| Compound | Symmetry | Case | Method | Remark | Result |
|---|---|---|---|---|---|
| SiH₂I on Si-terminated CoSi₂(111) pre-covered with 3.4 EtCp nm⁻² | - | surface cell area 1.49 nm² | rev-vdW-DF2 | this method missed its lab check on clean surfaces; the layer rearranges into a higher form than its reference, and a lower one may exist; the layer has a lower arrangement that the search missed; the clean surface's cell may differ in width | adsorption energy penalty vs. the clean surface (positive = weaker binding) 0.43 eV |
| Hf | P6₃/mmc, hexagonal | vacancy-mediated migration of Li, substitutional on the Hf site, paired with V_Hf | r²SCAN | - | μ(Li) in the lowest-energy state 0 μB; relaxation volume in the lowest-energy state -12.0 Å³; closest Li-Hf contact in the lowest-energy structure 3.10 Å |
| α-GaN | - | P_N-Cd_Ga pair, charge 0, spin 1/2, about Cs symmetry, nucleus: Ga with 4 N at 1.93 to 1.95 Å, 4.91 Å from the atom with the most spin, mean of 2 alike | r2SCAN on HSE06 geometries | - | ⁶⁹Ga quadrupole coupling constant -5.44 MHz; net spin within the atom's Voronoi cell 0.004 electrons |
| InGaZnO4 (R3m) with Sc on 6.25% of the Zn sites (7.7×10²⁰ cm⁻³) | - | crystal with Ga and Zn in separate layers, periodic array of neutral dopants, at the undoped r2SCAN lattice, no spin-orbit coupling | LAK on r2SCAN geometries | the same calculation in HSE06 missed its lab check | ΔE_BM (pristine host, rigid-band model, equal electron density) 0.979 eV; optical mass for the same number of electrons added to the frozen bands of the undoped host 0.394 m₀; unscreened free-carrier plasma energy from rigid filling of the undoped host's conduction bands to the same electron concentration 1.64 eV |
| isolated Ni atom adsorbed at the B-type ledge of Ir(111) (triangular microfacet geometry) | - | - | transition-state theory on PBEsol with r2SCAN+rVV10's prefactor | the same calculation in r2SCAN+rVV10 missed its lab check on barriers | ledge-diffusion hop rate per path along the step bottom at 25 °C 26 s⁻¹; ledge-diffusion hop rate per path along the step bottom at 100 °C 3800 s⁻¹; ledge-diffusion hop rate per path along the step bottom at 250 °C 1.1e+06 s⁻¹; ledge-diffusion hop rate per path along the step bottom at 400 °C 2.6e+07 s⁻¹ |
| the reaction Hf(NH)Cl2* → Hf(NH)Cl* + Cl* on Hf/N-terminated HfN(100) | - | - | optB88-vdW//rev-vdW-DF2 | this method puts whole depositions too far uphill | ΔE of reaction with adsorbates at infinite separation -0.09 eV |
| bare 4H-SiC(112̄0) with adsorbed CH₄ | - | 0.93 intact molecules per nm² | RPBE-D3//r2SCAN+rVV10 | the same calculation in r2SCAN+rVV10 missed its lab check | adsorbate binding energy E_b (more negative = stronger binding) -0.17 eV |
| gaseous CHF=CH | - | name: 2-fluorovinyl radical | G0W0@ωB97X-D3(BJ)//ωB97X-D3(BJ) | not checked against measurements | negative of the energy of occupied level 1 relative to vacuum, counted from the highest, degenerate levels grouped 10.8 eV; negative of the energy of occupied level 2 relative to vacuum, counted from the highest, degenerate levels grouped 11.1 eV; negative of the energy of occupied level 3 relative to vacuum, counted from the highest, degenerate levels grouped 14.4 eV; negative of the energy of occupied level 4 relative to vacuum, counted from the highest, degenerate levels grouped 16.5 eV; negative of the energy of occupied level 5 relative to vacuum, counted from the highest, degenerate levels grouped 17.3 eV; negative of the energy of occupied level 6 relative to vacuum, counted from the highest, degenerate levels grouped 17.7 eV |
| α-AlF3(01-12) at its sixfold site | - | reaction AlBr* + F* + HBr(g) → AlBr2* + HF(g) at a top Al atom (originally bonded to 6 F), 1.92 nm² cell | HSE06-D3(BJ)//r2SCAN+rVV10 | not checked against measurements; a state may be metastable | ligand-uptake reaction energy 0.76 eV |
| rutile TiO2 | P42/mnm | Os on Ti's site, net spin 2 μB at charge +2 and 3 μB at charge +1 | r²SCAN | depends on the cell's size; such barriers missed their lab check, and real ones can be far lower | ΔE_b for electron capture, q = +2 (classical, from potential energy curves along the configuration coordinate) 0.18 eV; electron capture barrier from Marcus theory (initial charge state +2) 0.19 eV |
| O4 Si1 Zr1 | I4₁/amd, tetragonal | N_O, N↑ − N↓ equivalent to 2 μB at q = +3 and 1 μB at q = +2, higher-lying local minimum at q = +2 | r²SCAN | one charge is never the lowest (negative U); the same atoms are lower as another defect; such values missed their lab check | emission linewidth at 0 K for electron capture by the +3 charge state 0.61 eV |
| ring cleavage of surface-bound cyclo[CCHCHCHCHCH] to give the open-chain species CHCHCHCHCHC* on Co(0001) | - | - | optB88-vdW//rev-vdW-DF2 | not checked against measurements | ΔE of reaction with adsorbates at infinite separation 0.00 eV |
| amorphous oxide of In and Ga in the atomic ratio 3:1 | - | O atom (bonded to 3 In and 1 Ga; 3.43 Å from the defect) at interstitial H (charge -1; as a hydroxyl; nearest metals Ga at 2.3 Å, In at 2.7 Å, In at 2.8 Å, In at 2.9 Å and In at 3.1 Å) | r²SCAN | not checked against measurements; a learned potential made the glass; metals trap two of the electrons, and in HSE06 such forms are almost never as stable as charge +1; includes a lasting rearrangement of the glass; without the cell's charged background, about 0.2 eV higher per unit of positive charge; with the core hole its sign may differ | initial-state chemical shift of the O 1s binding energy from its mean in the defect-free film 0.33 eV; O 1s BE shift (initial state only, same atom, defective minus pristine) -0.03 eV |
| bare GaAs(110) | - | surface As atom (bonded to 3 Ga, and to Ru of the adsorbate; 0.1 Å below the adsorbate-free surface's top heavy atom) beside intact adsorbed RuO4, coverage 0.74 per nm² | r2SCAN on r2SCAN+rVV10 geometries | partly dissociated, with a bond stretched by over 18%; a bond of the surface opens | Bader charge on As in the ground state -0.49 e; net Bader charge of the core-ionized arsenic atom, core-hole charge included -0.61 e |
| a bilayer of boron phosphide on MoSSe (Se-Mo-S from the bottom) midway between AbA Bc and AbA Ca stacking | - | sites lettered from the bottom, anions in capitals, strained to a common lattice | optB86b-vdW | not checked against measurements; sensitive to the choice of valence shells | energy vs. the AbA Bc stacking 25.92 meV per unit cell; interlayer distance between facing atomic planes 3.427 Å |
| Si3 Ti5 | P6₃/mcm, hexagonal | vacancy-mediated migration of Bi, substitutional on the Ti site, paired with V_Ti | r²SCAN | - | μ(Bi) at the transition state 0 μB; V_rel (saddle point) 12.7 Å³; minimum Bi-Si distance at the transition state 2.69 Å; minimum Bi-Ti distance at the transition state 2.76 Å |
| third saddle point on the path by which water, aided by NH₃, cleaves the Si–N bond of the silicon nitride model compound Si(NH₂)F₂-N(SiH₃)₂ in aqueous solution | - | 3 further explicit waters, etchant at 1 mol/L, associative path; at this point: H transfer | ωB97M-V/SMD//B3LYP-D4 | - | Wiberg index of the scissile Si–N bond to the leaving group 0.71; intrinsic atomic orbital (IAO) charge on the Si center 1.89 e; net atomic charge of the leaving N from IAO population analysis -1.32 e |
| AlN(101̄0) terminated by one NH₂ per top Al and one H per top N, after NH₂→Br substitution of 2.2 per nm² | - | reaction NH2(surface) + 1/2 Br2(g) → Br(surface) + 1/2 N2(g) + H2(g), 0.93 nm² surface cell | RPBE//r2SCAN+rVV10 | not checked against measurements | ΔE_r averaged over coverage from 0 to this value -0.50 eV |
| amorphous multicomponent oxide with In, Ga and Zn cations in a mole ratio of 1:4:1 | - | O atom (neighbours Ga at 1.82 Å (which has 4 O), In at 2.17 Å (6 O), Ga at 2.24 Å (5 O); 3.92 Å from the defect) at an O vacancy (charge +2; the missing O was bonded to 2 Ga and 1 Zn; nearest metals Ga at 2.2 Å, Zn at 2.5 Å, Ga at 2.9 Å, Ga at 3.0 Å and Ga at 3.2 Å) | r2SCAN ΔSCF | not checked against measurements; a learned potential made the glass; includes a lasting rearrangement of the glass; without the cell's charged background, about 0.2 eV higher per unit of positive charge | O 1s core-level binding energy shift relative to the O average in the defect-free film -0.54 eV |
| slab model of the antipolar orthorhombic Pbca Hf₀.₅Zr₀.₅O₂ (210) surface (free-standing, 8 cation layers) | - | indices based on a 10.0 × 5.2 × 5.1 Å unit cell, layered Hf/Zr ordering, 3 adsorbed H₂O per face, 73 Å² surface cell | r2SCAN+rVV10 | not checked against measurements; sensitive to the arrangement of H | Δd_1,2/d_bulk (cation layers counted from the higher-vacuum-level face) -2.7 %; Δd_2,3/d_bulk (cation layers counted from the higher-vacuum-level face) 1.1 %; Δd_3,4/d_bulk (cation layers counted from the higher-vacuum-level face) -0.6 %; Δd_4,5/d_bulk (cation layers counted from the higher-vacuum-level face) 0.5 %; Δd_5,6/d_bulk (cation layers counted from the higher-vacuum-level face) -0.6 %; Δd_6,7/d_bulk (cation layers counted from the higher-vacuum-level face) 1.1 % |
| amorphous Ga-Zn oxide (Ga:Zn = 2:1) | - | Zn atom (with a share of the trapped electrons; neighbours O at 1.99, 2.06 and 2.12 Å; nearest metal Zn at 2.38 Å; 4.31 Å from the defect) at interstitial H (charge -1; as a hydroxyl; nearest metals Ga at 2.4 Å, Zn at 2.6 Å, Zn at 2.7 Å, Zn at 3.1 Å and Ga at 3.2 Å) | HSE06 ΔSCF on r2SCAN geometries | not checked against measurements; a learned potential made the glass; metals trap two of the electrons; without the cell's charged background, about 0.2 eV higher per unit of positive charge | Zn 2p core-level binding energy shift relative to the Zn average in the defect-free film -0.46 eV |
| germanium vacancy close to the Ge(001)/GeO₂ interface | - | depth 3.5 Å in Ge (interface 1), site coordinated by 4 Ge | HSE | one site in one model; one charge is only metastable; a nearby site is lower; a lower state of another sort isn't counted; not converged with the cell's size; this method missed its lab check | energy level above the valence band of germanium for a vertical change of charge state from 0 to -1 0.19 eV; E(q = -1, geometry of q = 0) − E(q = -1, relaxed geometry) 0.25 eV; energy level above the valence band of germanium for a vertical change of charge state from -1 to 0 -0.33 eV; E(q = 0, geometry of q = -1) − E(q = 0, relaxed geometry) 0.27 eV; mass-weighted atomic displacement on charge capture or emission, ΔQ (0/-1) 11.5 amu^½ Å |
| orthorhombic Sb₂Se₃ | - | Pᵢ | r2SCAN+rVV10 | this charge state isn't settled | Bader charge of the P atom in charge state -3 -0.43 e |
| zinc-blende GaP | - | Si_P, charge 0, spin 1/2, about Cs symmetry, nucleus: Ga with 1 Si at 2.36 Å and 3 P at 2.36 to 2.38 Å, 2.36 Å from the atom with the most spin | HSE | probably depends on the cell's size; sensitive to the k-mesh; rough, as it's sensitive to the k-mesh; the isotropic part lacks core polarization | ⁶⁹Ga principal hyperfine coupling constant (smallest in magnitude) -38.2 MHz; middle principal value of A(⁶⁹Ga) by magnitude -38.8 MHz; principal value of A(⁶⁹Ga) with the greatest magnitude -40.6 MHz |